GGA-PBE run on Ga3Al2N2P3 (Cm), neutral Ga-on-Al antisite (next to 1 N), 30-atom cell finished: mean outward NN displacement Δr around the defect = 0.026 Å, largest displacement of a host atom = 0.026 Å
r²SCAN run on hexagonal Ti5Si3, neutral interstitial Ti (Ti_i), supercell size: 32 atoms finished: N(E) within ~0.4 eV of EF = 0.698 states/eV per atom
GGA-PBEsol run on SnFe3, thin (0001)-oriented layer, thickness ≈ 8 Å, Si substituted for the outermost Sn finished: net magnetic moment μ = 1.67 Bohr magnetons per atom
GGA-PBEsol run on Pt3TeSSe4 (Cm) finished: a = 11.85 Å, b = 3.780 Å, unit-cell parameter c = 8.193 Å, D_calc = 9.624 g/cc, average nearest-neighbour interatomic distance = 2.492 Å, conventional unit-cell parameter β = 93.70 °
r²SCAN run on TaNb2C3 (P-3m1) finished: N(E) within ~0.4 eV of EF = 0.322 states/eV per atom
GGA-PBE run on Ti3Sn (Cmcm), (001) surface, 4.7 Å film (remark: doubtful: it includes the strain energy of another functional's geometry) finished: surface energy = 1.50 J/m^2
r²SCAN run on NbHf5C2N4 (P-3m1) finished: N(E) within ~0.4 eV of EF = 0.278 states/eV per atom
rSCAN run on Rh2S3, thin (0001)-oriented layer, thickness ≈ 8 Å, Al substituted for the outermost Rh finished: CBM depth below vacuum = 5.41 eV